| Compound | System | Theory | Remark | Vertical detachment energy of the anion [eV] |
|---|---|---|---|---|
| gaseous BCl2(OEt) | name: dichloro(ethoxy)borane | CCSD(T)//ωB97X-D3(BJ) | not checked against measurements; the ion is at best metastable | 1.56 |